DFT results

isolated Mo adatom on Pt(111) under 3% biaxial tensile strain
functional: RPBE
remark: the same calculation in r2SCAN+rVV10 missed its lab check on metal adatoms; the program warned about an electronic state
adsorption energy relative to the free atom (negative = bound): -4.889 eV

a single Bi adatom on bare CoSi2(111), ending in a Si-Co-Si trilayer
functional: RPBE
remark: the same calculation in r2SCAN+rVV10 missed its lab check on metal adatoms
adsorption energy relative to the free atom (negative = bound): -3.127 eV

isolated Cl adatom on the clean p(2×2) buckled-dimer Si(100) surface
functional: rev-vdW-DF2
remark: not checked against measurements
adsorption energy relative to the free atom (negative = bound): -3.855 eV

lone P ad-atom on Os(0001)
functional: RPBE
remark: not checked against measurements
adsorption energy relative to the free atom (negative = bound): -5.208 eV

single Co atom adsorbed on monolayer 1T-ZrS2
functional: HSE06+D3(BJ)//r2SCAN+rVV10
remark: the same calculation in r2SCAN+rVV10 missed its lab check on metal adatoms
adsorption energy relative to the free atom (negative = bound): -2.934 eV

single Ru adatom on Ru(0001) at an Cl coverage of 0.25 ML
functional: r2SCAN+rVV10
remark: this method missed its lab check on metal adatoms; the adatom is metastable, as it's lower once it enters or rearranges the surface; the slab's magnetism may be an artefact; the added element's arrangement is assumed
adsorption energy relative to the free atom (negative = bound): -5.279 eV

lone Fe ad-atom on Zn(0001)
functional: DFT-PBEsol
remark: the same calculation in r2SCAN+rVV10 missed its lab check on metal adatoms
adsorption energy relative to the free atom (negative = bound): -2.591 eV

a single Co adatom on two layers of pseudomorphic Ti on Ta(110)
functional: RPBE
remark: the same calculation in r2SCAN+rVV10 missed its lab check on metal adatoms; functionals disagree on its spin; the added element's arrangement is assumed
adsorption energy relative to the free atom (negative = bound): -4.210 eV

lone B ad-atom on Au(100)
functional: r2SCAN+rVV10
remark: not checked against measurements
adsorption energy relative to the free atom (negative = bound): -5.483 eV

lone Au ad-atom on Ir(100)
functional: RPBE
remark: the same calculation in r2SCAN+rVV10 missed its lab check on metal adatoms
adsorption energy relative to the free atom (negative = bound): -2.983 eV

one Mo adatom on 0.25 ML N/Rh(111)
functional: r2SCAN+rVV10
remark: this method missed its lab check on metal adatoms; the slab's magnetism may be an artefact; the added element's arrangement is assumed
adsorption energy relative to the free atom (negative = bound): -5.893 eV

one W adatom on the Cu(111) surface biaxially compressed by 3%
functional: RPBE
remark: the same calculation in r2SCAN+rVV10 missed its lab check on metal adatoms
adsorption energy relative to the free atom (negative = bound): -2.534 eV

single W adatom on Al(111) with 0.25 ML Ru substituted into the top layer
functional: r2SCAN+rVV10
remark: this method missed its lab check on metal adatoms; the adatom is metastable, as it's lower once it enters or rearranges the surface; the adatom is partly embedded, or the surface buckles under it; functionals disagree on its spin; the added element's arrangement is assumed
adsorption energy relative to the free atom (negative = bound): -5.406 eV

a single V adatom on bare TiN(100)
functional: r2SCAN+rVV10
remark: this method missed its lab check on metal adatoms; the program warned about an electronic state
adsorption energy relative to the free atom (negative = bound): -2.283 eV

a single Pd adatom on bare TaC(100)
functional: r2SCAN+rVV10
remark: this method missed its lab check on metal adatoms
adsorption energy relative to the free atom (negative = bound): -3.649 eV

individual Nb atom on an uncovered AlN(10-10) substrate
functional: DFT-PBEsol
remark: the same calculation in r2SCAN+rVV10 missed its lab check on metal adatoms; functionals disagree on its spin
adsorption energy relative to the free atom (negative = bound): -4.386 eV

a single Re adatom on Co(0001)
functional: RPBE
remark: the same calculation in r2SCAN+rVV10 missed its lab check on metal adatoms
adsorption energy relative to the free atom (negative = bound): -3.832 eV

one Ti adatom on the Ag(111) surface biaxially compressed by 3%
functional: DFT-PBEsol
remark: the same calculation in r2SCAN+rVV10 missed its lab check on metal adatoms
adsorption energy relative to the free atom (negative = bound): -2.978 eV

a single Al adatom on bare GaAs(110)
functional: r2SCAN+rVV10
remark: this method missed its lab check on metal adatoms
adsorption energy relative to the free atom (negative = bound): -2.302 eV

a single Os adatom on bare NiSi(010), in the setting Pnma, whose b is the shortest axis
functional: r2SCAN+rVV10
remark: this method missed its lab check on metal adatoms; the thin slab distorts; the surface is metastable, as it has a lower form
adsorption energy relative to the free atom (negative = bound): -8.154 eV

individual Sn atom on an uncovered InAs(110) substrate
functional: DFT-PBEsol
remark: the same calculation in r2SCAN+rVV10 missed its lab check on metal adatoms; the adatom is metastable, as it's lower once it enters or rearranges the surface
adsorption energy relative to the free atom (negative = bound): -2.745 eV

lone Al ad-atom on Re(0001)
functional: r2SCAN+rVV10
remark: this method missed its lab check on metal adatoms
adsorption energy relative to the free atom (negative = bound): -4.270 eV

a single O adatom on Nb(100)
functional: DFT-PBEsol
remark: not checked against measurements
adsorption energy relative to the free atom (negative = bound): -8.456 eV

lone Co ad-atom on Ni(100)
functional: RPBE
remark: the same calculation in r2SCAN+rVV10 missed its lab check on metal adatoms
adsorption energy relative to the free atom (negative = bound): -3.555 eV